Computed values

Compound	Case	Functional	Remark	Result
monoclinic gallium(III) oxide	nitrogen–lithium defect pair (N(O)–Li(i)), charge +1, spin 1/2, on the O site with 3 Ga at a mean 1.87 Å, about C1 symmetry, nucleus: Ga with 3 O at 1.84 to 1.87 Å and 1 N at 1.89 Å, 1.89 Å from the atom with the most spin	r2SCAN on HSE06 geometries	the isotropic part lacks core polarization; in a test radical the isotropic part was over 25% off the all-electron value	Fermi contact term for ⁶⁹Ga -132 MHz; Ga-69 dipolar hyperfine constant A_dip (A∥ = A_iso + 2A_dip) 3.16 MHz
Sr-doped polar orthorhombic (Pca2_1) HfO2 with Sr on 3.12% of cation sites, compensating vacancies on 1.56% and uncompensated vacancies on 3.12% of the O sites	zero stress, single Hf31SrO61 SQS, single domain, axis 1 ∥ long axis, axis 3 ∥ P (fluorite reference)	HSE06	not checked against measurements	e33 -1.36 C m⁻²; e31 -1.59 C m⁻²; e32 -1.33 C m⁻²; e15 -0.30 C m⁻²; e24 0.45 C m⁻²